At the r²SCAN level, a triclinic CoV2O6(120) slab (remark: perhaps lowered by a distortion) shows a surface energy of 0.7 J/m2.
According to r²SCAN, a CaTi2SnO6(011) slab in Amm2, No. 38 has a surface energy of 0.9 J/m2.
At the r²SCAN level, the (331) surface of half-Heusler NbCoSb in F-43m shows a surface energy of 1.2 J/m2.
According to r²SCAN, a HoCd4(105) slab in Imma, No. 74 has a surface energy of 0.8 J/m2.